Computed values

According to DFT (PBEsol), solute B at the Σ11 (332) [1-10] symmetric tilt boundary of a bcc Mo bicrystal (GB solute coverage = 1.07 atoms nm⁻²) (remark: the same calculation in r2SCAN missed its lab check) has a solute segregation energy from its most stable site in bulk Mo to the most favourable segregation site (negative for exothermic segregation) of -2.30 eV.